Simulation summary

crystal & system & theory & remark & quadrupole coupling C_Q of ¹¹⁵In [MHz] \\
\hline
amorphous-phase In2O3 & In atom (bonded to 5 O; to 6 O without the defect; 2.13 Å from the defect) at an O vacancy (charge +2; the missing O was bonded to 3 In; nearest metals In at 2.1 Å, In at 2.2 Å, In at 2.5 Å, In at 3.4 Å and In at 3.8 Å) & LAK on r2SCAN geometries & such values missed their lab check, which had only other elements; a learned potential made the glass & 188 \\